First-principles data

Sr3In2Al in Pnma / r2SCAN / V$_{zz}$ at the Al nucleus 1.75 ×10²¹ V/m² / Al quadrupolar asymmetry parameter η$_Q$ 0.46 / magnitude of e²qQ/h at the Al site 6.21 MHz / highest NQR transition frequency for Al 1.79 MHz
CaLaMg$_2$In$_2$ in P$\bar{3}$m1 / r2SCAN / E$_{form}$ -0.47 eV/atom
Y$_2$Zn$_7$In in P$\bar{4}$m2 / r2SCAN / plasma frequency ω$_p$ 5.75 eV / v$_F$,rms 7.36 ×10⁵ m/s / product of resistivity and mean free path 11.7 ×10⁻¹⁶ Ω m² / min. plasma freq. 5.30 eV / maximum plasma frequency 5.97 eV / product of resistivity and electron mean free path along the most favourable axis 10.9 ×10⁻¹⁶ Ω m²
Rb3La2SmS6 in C2/m / HSE06 (remark: 4f levels left out) / calculated minimum vertical gap between the valence and conduction bands 3.57 eV